Calculated properties

[r²SCAN+rVV10] amorphous As21Ge15Te64 (remark: a learned potential made the glass): gravimetric density = 5.360 g/cm³, Young's modulus = 20.5 GPa, average coordination number = 2.59, average bond length = 2.656 Å, E_form = 0.0824 eV atom⁻¹
[r²SCAN+rVV10] glassy Si0.46Al0.3Y0.24O1.053N0.451 (remark: a learned potential made the glass): gravimetric density = 3.532 g/cm³, Young's modulus = 136 GPa, average cation coordination number = 4.68, average bond length = 1.944 Å, E_form = -2.65 eV atom⁻¹
[r²SCAN+rVV10] amorphous Ge43Te50Se7 (remark: a learned potential made the glass): gravimetric density = 5.385 g/cm³, Young's modulus = 26.0 GPa, average coordination number = 2.84, average bond length = 2.690 Å, E_form = 0.0388 eV atom⁻¹
[r²SCAN+rVV10] glassy Si0.57Al0.27Y0.16O0.987N0.532 (remark: a learned potential made the glass): gravimetric density = 3.374 g/cm³, Young's modulus = 150 GPa, average cation coordination number = 4.49, average bond length = 1.887 Å, E_form = -2.47 eV atom⁻¹
[a learned potential] glassy Ge25Ga15S60: specific mass = 3.194 g/cm³, atomic density (N) = 40.19 atoms/nm³, average coordination number = 2.875
[r²SCAN+rVV10] amorphous Sn70Zn25Mg5 oxide (remark: a learned potential made the glass): gravimetric density = 6.358 g/cm³, Young's modulus = 126 GPa, average cation coordination number = 5.52, average bond length = 2.054 Å, E_form = -1.76 eV atom⁻¹
[r²SCAN+rVV10] glassy 90TiO2–10WO3 (mol%) (remark: a learned potential made the glass): gravimetric density = 4.302 g/cm³, Young's modulus = 111 GPa, average cation coordination number = 5.62, average bond length = 1.929 Å, E_form = -3.15 eV atom⁻¹
[a learned potential] glassy 32.8Al2O3–29.1Y2O3–30SiO2–8.1TiO2 (mol%): specific mass = 3.767 g/cm³, atomic density (N) = 77.74 atoms/nm³, average cation coordination number = 5.167